Calculated properties

r2SCAN ΔSCF run on InGaZnO4 [P2/m], Al on Ga's site next to a vacancy of In, Ga and Zn ordered in rows, charge -3, on the In site with 6 O at 2.15 to 2.21 Å, atom: In with 6 O at 2.06 to 2.34 Å, 3.2 Å from the defect (remark: such values missed their lab check, which had only other elements) finished: In 3d XPS chemical shift vs. the equivalent site in the defect-free crystal = -1.22 eV, In 3d core-level binding energy shift relative to the average over In sites in the perfect crystal = -1.24 eV, initial-state In 3d binding-energy shift with respect to the corresponding site in the pristine crystal = -1.24 eV, final-state relaxation contribution to the In 3d BE shift from the perfect-lattice value at the same site = 0.02 eV